First-principles data

Calculations on an O atom (bonded to 3 Ga; to 1 In and 3 Ga without the defect; 3.71 Å from the defect) at an O vacancy (charge +2; the missing O was bonded to 1 In and 2 Ga; nearest metals In at 1.9 Å, Ga at 2.0 Å, Ga at 2.1 Å, In at 3.3 Å and In at 3.4 Å) in non-crystalline In-Ga oxide of metal composition In:Ga = 1:2 with LAK on r2SCAN geometries (remark: such values missed their lab check; a learned potential made the glass; includes a lasting rearrangement of the glass) yield a quadrupole coupling C_Q of ¹⁷O of 6.17 MHz.

With r2SCAN meta-GGA, we obtain for the N dopant at the O site of amorphous In-Zn-O with cation ratio In:Zn = 5:1 (charge +1, as N bonded to an O, with O bonded to In at 2.16 Å, In at 2.29 Å, and N bonded to In at 2.14 Å, In at 2.17 Å, In at 2.22 Å) (remark: a learned potential made the glass) a O-N bond length of 1.528 Å, a highest harmonic wavenumber of the defect's atoms, with the host held of 788 cm-1, a Bader charge of that O of -0.89 e and a Bader charge of that N of -0.91 e.

With rev-vdW-DF2//r2SCAN+rVV10, we obtain for the etch step *GaCl2 + *N + HF(g) + HF(g) → *GaCl2-F + *N-H + HF(g) (HF splitting its H-F bond over GaCl2 and N, with a second HF as the proton's relay) on GaN(0001), with three Cl for every four top Ga atoms (surface area of 1.05 nm² per cell) (remark: not checked against measurements; a higher saddle may lie on the way; other bonds change too; the polar slab has an unscreened field; the product isn't quite the equation's; the saddle covers only a later part of the step; the saddle covers only part of the step) a reverse barrier (from an intermediate) of 0.72 eV.

Calculations on a surface O atom (bonded to 2 Al, and to Hf of the adsorbate; level with the adsorbate-free surface's top heavy atom; one of 3 alike) beside the adsorbed product of the step O-H* + (O)2HfCl2* → (O)3HfCl* + HCl (earlier: HfCl4 binds at O-H and loses Cl as HCl, then the grafted group loses Cl as HCl to another O-H) on α-Al2O3 (0001) (hydroxylated, bridging OH: 15.3 nm⁻²) (areal coverage of 0.73 per square nanometer) with PBEsol ΔSCF on r2SCAN+rVV10 geometries (remark: its lab check passed, but had no case like this; the product may have lower forms) yield a core-level O 1s binding energy (from the vacuum level of the adsorbate-free surface, calibrated to one measured line) of 534.45 eV and a core-level O 1s binding-energy shift (relative to the substrate's own line) of 0.11 eV.

With RPBE//rev-vdW-DF2, we obtain for PF3 adsorbed on CoSi2(110) exposing both Co and Si atoms (remark: the same calculation in rev-vdW-DF2 missed its lab check on binding energies) a harmonic free energy of adsorption at 10 Pa (200 °C) of 0.34 eV, a harmonic free energy of adsorption at 10 Pa (300 °C) of 0.59 eV and a harmonic free energy of adsorption at 10 Pa (400 °C) of 0.84 eV.

With r2SCAN meta-GGA, we obtain for a peroxo defect of charge +2 arising from hole self-trapping in noncrystalline In-Zn oxide (In:Zn molar ratio 2:1) (on atoms within a few Å of an O site at the top of the valence band, originally bonded to Zn at 1.90 Å, Zn at 2.06 Å, In at 2.19 Å, In at 2.34 Å) (remark: a learned potential made the glass; not checked against measurements, and a related check on crystals missed; a single hole may be bound too weakly; one site in one model; the holes would rather be in the valence band) an effective correlation energy U of -0.24 eV.

Calculations on the pre-reactive complex of the abstraction RhH(CO)4 + OH → Rh(CO)4 + H2O in the gas phase (doublet state) with ωB97X-D3(BJ) yield a Rh-H distance (bond that the reaction breaks) of 1.57 Å, a Rh-H Mayer bond order (bond that the reaction breaks) of 0.82, a O-H distance (bond that the reaction forms) of 3.01 Å and a O-H Mayer bond order (bond that the reaction forms) of 0.00.

Calculations on an O atom (bonded to 2 In, 1 Ga and 1 Zn; 3.94 Å from the defect) at interstitial H (charge +1; as a hydroxyl; nearest metals Ga at 2.3 Å, Ga at 2.5 Å, Ga at 2.6 Å, In at 2.7 Å and In at 3.5 Å) in amorphous oxide with a metal composition of In:Ga:Zn = 2:2:1 with HSE06 on r2SCAN geometries (remark: such values missed their lab check; a learned potential made the glass; includes a lasting rearrangement of the glass; the sign means little, as η is near 1) yield a quadrupole coupling C_Q of ¹⁷O of 3.94 MHz.

Calculations on amorphous gallium zinc oxide (Ga:Zn = 5:1 in atomic ratio) with interstitial hydrogen (174-atom model no. 8) with HSE06 (relaxed in HSE06) (remark: a learned potential made the glass; the activation energy is too high, to judge by measurements) yield a long-range migration barrier from the deepest site (charge +1) of 1.41 eV.

With r2SCAN ΔSCF on r2SCAN+rVV10 geometries, we obtain for an O atom (in C5H13O2Si; bonded to C and Si; one of 2 alike) of the adsorbed product of the step N-H* + Si(nPr)(OMe)3 → N-Si(nPr)(OMe)2* + MeOH on Si3N4(0001) (β phase, NH2: 6.0 nm⁻², NH: 6.0 nm⁻²) (areal coverage of 0.67 per square nanometer) (remark: not checked against measurements; the product may have lower forms) a core-level O 1s binding-energy shift (relative to O bonded to C and Si in gaseous Si(nPr)(OMe)3) of -1.48 eV, an initial-state part of the O 1s shift (relative to O bonded to C and Si in gaseous Si(nPr)(OMe)3) of -0.48 eV and a final-state (screening) part of the O 1s shift (relative to O bonded to C and Si in gaseous Si(nPr)(OMe)3) of -1.00 eV.

Calculations on wz-Al0.67Sc0.33N with a cation-site In concentration of 12.5% (unstressed, one Al26Sc16In6N48 SQS, +P to −P along the lowest unconstrained path located, 48 f.u. switched) with HSE06 on r2SCAN+rVV10 geometries yield a computed band gap (at the transition state) of 3.6 eV.

With DFT-LDA, we obtain for zinc blende AlN with Yb on 33.3% of the cation sites (stress-free, one quasi-random Al32Yb16N48 cell) (remark: not checked against measurements) an energy relative to the wurtzite phase of 98.3 meV per formula unit.

With LC-ωPBE-D3(BJ)/SMD//B3LYP-D4 with no outer waters, we obtain for the aqueous conversion of [Ga(CH3N5)2(OH)2(H2O)2]⁺ (octahedral, singlet, ligand bound by 2 ring N, protonated at ring N ×2) to [Ga(CH3N5)2(OH)2(H2O)]⁺ (trigonal bipyramidal, singlet, ligand bound by 2 ring N, protonated at ring N ×2) (balanced by liquid water; ligand, in any protonation state: 5-aminotetrazolate) (remark: not checked against measurements) a standard Gibbs energy change at 25 °C of -10.7 kJ/mol.

With r2SCAN meta-GGA, we obtain for an In atom (bonded to 6 O; to 5 O without the defect; 2.90 Å from the defect) at interstitial H (charge +1; as a hydroxyl; nearest metals Zn at 2.4 Å, In at 2.8 Å, Zn at 2.8 Å, Zn at 2.8 Å and In at 2.9 Å) in non-crystalline In-Zn oxide of metal composition In:Zn = 1:5 (remark: such values missed their lab check, which had only other elements; a learned potential made the glass; includes a lasting rearrangement of the glass) a quadrupole coupling C_Q of ¹¹⁵In of -267 MHz and a field-gradient asymmetry η of 0.55.

With HSE06 on r2SCAN geometries, we obtain for an O atom (bonded to 3 In at 2.10 to 2.14 Å) in InGaZnO4 (amorphous, quench rate = 3 K/ps) (pristine, quenched model 4) (remark: such values missed their lab check; a learned potential made the glass) a quadrupole coupling C_Q of ¹⁷O of 4.46 MHz.

With optB88-vdW//rev-vdW-DF2, we obtain for CH3CH2CHC adsorbed on IrAl(110) exposing both Al and Ir atoms (remark: the same calculation in rev-vdW-DF2 missed its lab check) a formation energy (against CH4(g) and H2(g)) of 3.25 eV.

With transition-state theory on r2SCAN-D4//PBE0-D3(BJ), we obtain for the gas-phase reaction SnH3(NHtBu) → SnH2 + tBuNH2 (remark: not checked against measurements) a log10 of the high-pressure rate constant in s⁻¹ (200 °C) of -6.0, a log10 of the high-pressure rate constant in s⁻¹ (300 °C) of -2.6 and a log10 of the high-pressure rate constant in s⁻¹ (400 °C) of -0.3.

Calculations on the bond scission of adsorbed CH2CN that gives CHCN* and H* on nickel (111) with harmonic transition-state theory on r2SCAN+rVV10//rev-vdW-DF2 (remark: the same calculation in rev-vdW-DF2 missed its lab check on barriers) yield a log10 of the forward rate constant in s⁻¹ (200 °C) of 4.3, a log10 of the forward rate constant in s⁻¹ (300 °C) of 5.8, a log10 of the forward rate constant in s⁻¹ (400 °C) of 6.9 and a log10 of the backward rate constant in s⁻¹ (300 °C, per site at unit coverages) of 6.6.

Calculations on the reaction RuCpEt(CO)2 → Ru(C5H5)Et(CO)* + CO (RuCpEt(CO)2 = dicarbonyl(cyclopentadienyl)(ethyl)ruthenium) on methylated a-SiO2 representing SiOCH, with surface densities of 2.8 nm⁻² for Si-CH3 and 1.4 nm⁻² for OH (A = 1.45 nm² per cell) with HSE06-D3(BJ)//r2SCAN+rVV10 (remark: r2SCAN+rVV10 missed its lab check on barriers; one patch of a glass that a learned potential made; the slab may have a lower form) yield an activation barrier (from the adsorbed state) of 2.25 eV and a transition-state energy (relative to the separated reactants) of 1.40 eV.

With r2SCAN meta-GGA, we obtain for a complex of a nitrogen-for-carbon substitution and the nitrogen interstitial (N_C–N_i) in 4H-SiC in P6_3mc (polytype 4H, total charge Q = 0, local symmetry Cs) a bond length N-N (at the defect) of 1.406 Å and a net spin moment of 0 μB.

With HISS + transition-state theory with a kT/h prefactor, we obtain for a regular Si-Si bond near the interface of SiO2 on Si0.5Ge0.5(001) strained to Si (1.6 Å into the Si0.5Ge0.5 from interface 1, total charge 0, reaction: Si-Si + H2 → Si-H + H-Si) (remark: one path at one site in one model; the reactants have a lower arrangement; not checked against measurements) a log10 of the zero-point-corrected forward rate per second (at 125 °C) of -9.9 and a log10 of the zero-point-corrected forward rate per second (at 400 °C) of -0.4.

Calculations on gaseous B(O)H (name: hydridooxoboron) with binary-encounter-Bethe (BEB) theory on Hartree-Fock orbitals with an ωB97M-V threshold (remark: not checked against measurements) yield a total electron-impact ionization cross section at 200 eV of 2.79 Å², a total electron-impact ionization cross section at 500 eV of 1.71 Å² and a total electron-impact ionization cross section at 1000 eV of 1.06 Å².

With r2SCAN+rVV10, we obtain for SiH(NMe2)3 adsorbed on bare anatase TiO2(101) (coverage 0.86 per nm², intact) (remark: at best metastable, as a reacted form is lower in r2SCAN+rVV10) a shortest bond from adsorbate N to surface Ti of 2.39 Å, a largest change in Si-N bond length on adsorption of 0.095 Å, a largest change in C-N bond length on adsorption of 0.045 Å and a largest change in C-H bond length on adsorption of -0.012 Å.

Calculations on the F⁻ + OsO2⁺ ion-pair channel of gas-phase OsO2F under electron impact with r2SCAN-D4//ωB97X-D3(BJ) (remark: not checked against measurements) yield a thermochemical threshold energy at 0 K of 11.72 eV.

With ωB97X-D3(BJ), we obtain for gaseous Ga(OH2)⁻ (triplet, in loosely held pieces, anion of: aquagallium) a harmonic wavenumber (mode 1 of 6 in ascending order) of 56 cm-1, a harmonic wavenumber (mode 2 of 6 in ascending order) of 94 cm-1, a harmonic wavenumber (mode 3 of 6 in ascending order) of 317 cm-1, a harmonic wavenumber (mode 4 of 6 in ascending order) of 1641 cm-1, a harmonic wavenumber (mode 5 of 6 in ascending order) of 3728 cm-1 and a harmonic wavenumber (mode 6 of 6 in ascending order) of 3768 cm-1.

With r2SCAN-D4/SMD//B3LYP-D4, we obtain for the aqueous cleavage of the Zn-O bond of Zn(OH)(H2O)2-OZn(OH)(H2O)2 (a cluster model of an oxide of In, Ga, Zn or Sn, such as IGZO or ITO) by F⁻ (3 extra explicit H2O, [etchant] = 1 M, incoming ligand coordinates to the metal first) (remark: this method missed its lab check; includes the metal's uptake of water; the metal may hold too few waters; forms with a further bridge, which can be much lower, were left out) a Gibbs energy of the reactant complex relative to the separated reactants (25 °C) of -13.1 kJ/mol, a Gibbs energy of the first transition state relative to the separated reactants (Zn-F forms, 25 °C) of 9.1 kJ/mol, a Gibbs energy of the intermediate relative to the separated reactants (with the bond whole and a new group other than water on the metal, 25 °C) of -14.0 kJ/mol, a Gibbs energy of the second transition state relative to the separated reactants (Zn-O breaks, 25 °C) of 15.5 kJ/mol and a Gibbs energy of the product complex relative to the separated reactants (25 °C) of -2.2 kJ/mol.

With rev-vdW-DF2//r2SCAN+rVV10, we obtain for the reaction HCl(g) → Cl(surface) + 1/2 H2(g) on Si(100) slab with Cl surface coverage of 6.8 atoms per square nanometre, built from the bare p(2×2) surface with buckled dimers (surface area of 1.18 nm² per cell) (remark: r2SCAN+rVV10 missed its lab check on metals) a mean reaction energy (from zero up to this coverage) of -1.75 eV.

Calculations on antiperovskite Y3SnC (r2SCAN-relaxed structure) with LAK + Boltzmann transport with a constant mean free path (remark: the same calculation in r2SCAN missed its lab check) yield an ordinary weak-field Hall coefficient at 295 K (negative if electron-like) of -5.89 ×10⁻¹⁰ m³/C.

Calculations on polar orthorhombic (Pca21) HfO2 with Cd on 3.12% of the cation sites and compensating vacancies on 1.56% of the O sites (stress-free, one quasi-random Hf31CdO63 cell, uniform polarization reversal with oxygen crossing the cation planes, through Pbcm) with HSE06 on r2SCAN+rVV10 geometries yield a computed band gap (at the transition state) of 4.3 eV.

With r2SCAN+rVV10//rev-vdW-DF2, we obtain for the dissociation of adsorbed AlCl2 into adsorbed AlCl and Cl on the Al/Co-terminated CoAl(110) surface (remark: the same calculation in rev-vdW-DF2 missed its lab check; the slab's lower magnetic state isn't used) an activation barrier from the adsorbed reactant of 0.22 eV.

Calculations on the breaking of the Si–H bond in SiHF2-H by aqueous HF2⁻ (microsolvated by 3 extra waters, 1 mol/L etchant, associative route) with r2SCAN-D4/SMD//B3LYP-D4 (remark: this method missed its lab check) yield a Gibbs energy of the reactant complex relative to the separated reactants (25 °C) of 28.2 kJ/mol, a Gibbs energy of the first intermediate relative to the separated reactants (adduct, 25 °C) of -11.0 kJ/mol, a Gibbs energy of the second intermediate relative to the separated reactants (adduct, 25 °C) of 13.6 kJ/mol, a Gibbs energy of the third transition state relative to the separated reactants (Si-H breaks and H transfer, 25 °C) of 10.3 kJ/mol and a Gibbs energy of the product complex relative to the separated reactants (25 °C) of -122.5 kJ/mol.

Calculations on a polar o-phase (Pca21) Hf0.5Zr0.5O2 (101) film with 8 layers of metal ions and vacuum on both sides (polar axis along c, alternating Hf and Zr planes, 3 H2O adsorbed on each surface and 1 H⁺ transferred from the positive to the negative surface per 37 Å² cell) with LDA on r2SCAN+rVV10 geometries (remark: not checked against measurements) yield a surface energy (mean of both faces, relative to the crystal and free H2O at 0 K) of -0.4 J/m², an energy relative to the bulk monoclinic (P21/c) phase and free H2O at 0 K of -81.9 meV per cation, an energy of the crystal that it was cut from relative to the bulk monoclinic (P21/c) phase of 43.3 meV per cation and an energy change from the bare film (per cell, taking up H2O, negative if favorable) of -11.447 eV.